DFT results

crystal, symmetry, case, theory, remark, result
Dy2Al3Si2, C2/m, "(11-2) surface, ending in Si over Dy2Al3", r2SCAN meta-GGA, -, surface energy 1.14 J/m2
Ca2LuRuO6, P21/c, "(010) surface, ending in O over O and Ca", r2SCAN meta-GGA, -, surface energy 1.43 J/m2
Mg2O3Zn, P-3m1, -, r2SCAN with HSE06 band edges, -, p type limit above valence band 0.54 eV; n type limit below conduction band 1.03 eV
rock-salt zinc(II) oxide(100) surface, -, "ZnO-terminated, with ZnO beneath", r2SCAN meta-GGA, -, outer atoms move out from slab middle (Zn) -0.04 Å; outer atoms move out from slab middle (O) 0.01 Å
SrCl2·2H2O(001) surface, C2/c, "H-terminated, with O and H beneath, from the bulk band edges", r2SCAN+rVV10, -, ionization energy 7.44 eV
gallium(III) phosphide, -, "gallium vacancy defect, in the growth limit that most favours this defect", r2SCAN with HSE06 band edges, further charges may be stable, formation energy with Fermi level at valence band top (charge -3) 6.49 eV
Cl2FRu, Immm, -, r2SCAN+rVV10, -, net magnetic moment 0.25 μB/atom
Cl18LuNb6(10-14) surface, R-3, "Cl-terminated, with Cl, Cl, Cl, Nb and Cl beneath", r2SCAN+rVV10, -, outer atoms move out from slab middle (Cl) -0.01 Å
chalcopyrite CdSb2Sn(101) surface, -, "terminated by half a plane of Cd, with Sb and Sn beneath", r2SCAN+rVV10, -, work function 4.75 eV
ordered Sr0.25Ca0.75O, Pm-3m, calcium vacancy defect, r2SCAN with HSE06 band edges, -, transition level above valence band (-1/-2) 1.16 eV; transition level below conduction band (-1/-2) 3.86 eV
Li2PdI6, P-31m, -, HSE06 hybrid DFT, -, calculated layer band gap 1.39 eV
Sr3Al3Ge2SbO14, P321, "Sb vacancy, in the growth that favours it most", r2SCAN with HSE06 band edges, further charges may be stable, formation energy with Fermi level in mid gap 6.86 eV
HfTiO4, I-4m2, "(100) surface, ending in HfTiO4 over HfTiO4, from the bulk band edges", r2SCAN meta-GGA, -, ionization energy 6.88 eV
La(CN2)F, Cmcm, interstitial F, r2SCAN with HSE06 band edges, -, unpaired electrons (charge 0) 1; unpaired electrons (charge -1) 0.00
GeNbRh(001) surface, Pnma, "Rh-terminated, with Ge beneath", r2SCAN meta-GGA, -, work function 4.36 eV
PbSb2O6-type strontium metaantimonate(10-11) surface, P-31m, "O-terminated, with O and Sb beneath", r2SCAN meta-GGA, -, outer atoms move out from slab middle (O) -0.07 Å
Br2Gd2S, R-3m, -, r2SCAN+rVV10, -, calculated band gap 0.00 eV
karrooite (magnesium dititanate), -, interstitial oxygen, r2SCAN with HSE06 band edges, further charges may be stable, transition level above valence band (0/-2) 3.01 eV; transition level below conduction band (0/-2) 1.47 eV
Al2O3, -, "Mg migration by the vacancy mechanism, corundum, on Al's site, paired with a vacancy of Al, charge -4", HSE06 hybrid DFT, "1 of the search's elastic bands or relaxations gave no result, which could hide a lower path; The guest and the vacancy have formal charges of one sign, so they may repel, and be kept together only by the definition; this method missed its lab check", migration barrier (within the (0 0 1) plane) 2.49 eV
monoclinic MnSO3·3H2O(10-1) surface, -, "terminated by H (out of OH), with OH, OH, S, O (out of OH), H, O, Mn, OH2, O, O, OH2, Mn, O, H, OH, S, OH, OH, OH, OH, S, OH and H beneath, from the bulk band edges", r2SCAN+U+rVV10, -, electron affinity 1.03 eV
SrCr2As2, I4/mmm, "(103) surface, ending in Cr over As", r2SCAN meta-GGA, -, surface energy 0.77 J/m2
IGZO, P2/m, "silicon–vacancy complex (Si(Ga)–v(Zn)), modeled as an ordered alloy", HSE06 hybrid DFT, the host may rearrange around v_Zn(0), binding energy (positive if they attract) (between neutral defects) 2.48 eV
gallium monoxide, P41212, nitrogen incorporated on the oxygen sublattice, r2SCAN with HSE06 band edges, further charges may be stable, emission width at 300 K (electron capture at charge 0) 0.53 eV
1T-hafnium disulphide, P-3m1, interstitial hafnium, r2SCAN+rVV10 with HSE06 band edges, further charges may be stable, transition level above valence band (+4/+3) 1.23 eV; transition level below conduction band (+4/+3) 0.63 eV
CaS4Sc2, Pnma, "zirconium incorporated on the scandium sublattice, 4c position, (x, y, z) = (0.09, 0.25, 0.9), growth chemical potentials minimizing the defect's E_form", r2SCAN with HSE06 band edges, -, formation energy with Fermi level in mid gap -0.47 eV
CaGa2P2, P63/mmc, excess electron self-trapped as a small polaron, r2SCAN meta-GGA, no self-trapped carrier was found, trapping energy 0.00 eV
ordered Hf0.5Ti0.5N, I41/amd, -, r2SCAN meta-GGA, -, nearest neighbours (Ti–N) 2.18 Å; nearest neighbours (Hf–N) 2.20 Å
cubic antiperovskite Ca3GeO, Pm-3m, F on O's site, r2SCAN with HSE06 band edges, -, transition level above valence band (+1/0) 0.48 eV; transition level below conduction band (+1/0) 0.00 eV
KCuAlF6, Pnma, "(101) surface, ending in F over Cu and K, from the bulk band edges", r2SCAN meta-GGA, -, electron affinity 4.97 eV
Pd12Ti3Zn, P4/mmm, "migration of the palladium vacancy, path: the easiest", r2SCAN on a learned potential's paths, -, migration barrier 0.91 eV
monoclinic hafnium dioxide, -, lutetium–scandium complex (Lu(Hf)–Sc(Hf)), HSE06 hybrid DFT, -, binding energy (positive if they attract) (Fermi level at mid-gap) -0.17 eV; binding energy (positive if they attract) (Fermi level at the conduction band's bottom) -0.17 eV; binding energy (positive if they attract) (between neutral defects) 0.68 eV
Ca5Si2N6, C2/m, "La on Ca's site, site 4g at 0 0.19 0, in the growth that favours it most", r2SCAN with HSE06 band edges, further charges may be stable, formation energy with Fermi level in mid gap -0.07 eV